Calculated properties

Crystal  Space group  Case  Method  Mean distance to the nearest neighbour [Å]  Distance between the film's outermost nuclei [Å]  Shortest distance between two atoms [Å]
PbCO<sub>2</sub>Cl  C2/m  (110)-oriented surface, 4.1 Å film  HSE  1.759  2.491  1.245